First-principles data

formula & space group & system & method & remark & result \\
\hline
MoSe2 & - & sheet & GFN1-xTB (tight binding) & - & average in-plane Young's modulus Y2D 74.26 N/m \\
BiSbSeTe2 & No. 12 & (100) in-plane biaxial strain of -0.8% & rev-vdW-DF2 & - & strain-induced change in total energy 0.989 meV per atom; average in-plane stress (σxx + σyy)/2 (tensile > 0) -0.569 GPa \\
NiPtCo6Fe6 & No. 99 & uniaxial strain ∥ [100]: +3%, transverse dimensions constant & MACE-MPA-0 (machine-learned potential) & - & strain-induced change in total energy 8.197 meV per atom; σ_uniaxial (tensile > 0) 7.088 GPa \\
grattarolaite (Fe3PO7) & No. 160 & under biaxial strain of +2.4% in the (0001) plane, other dimensions fixed & DFT-PBE & not the ground state & average nearest-neighbour interatomic distance 1.783 angstrom; shortest P–neighbor distance in the first coordination shell 1.557 angstrom; longest P–neighbour distance in the first coordination sphere 1.595 angstrom \\
SnHfTe2Se2 & No. 5 & -1.5% [100] uniaxial strain & GLLB-SC & - & hole conductivity effective mass (directional harmonic mean) 0.694 m_0 \\
Fe2CaPbO6 & No. 123 & - & SevenNet-l3i5 (machine-learned potential) & - & Voigt–Reuss–Hill shear modulus 57.29 GPa; Hill Young's modulus EH 147.4 GPa; C11 187.4 GPa; C12 73.05 GPa; C13 81.72 GPa; C33 187.3 GPa \\
tetragonal calcium carbide & - & - & DFT-PBEsol & - & computed energy gap 1.1 eV \\
ZrGe3O8 & No. 21 & - & DFT-PBEsol & - & electron effective mass m* 0.39 m_0 \\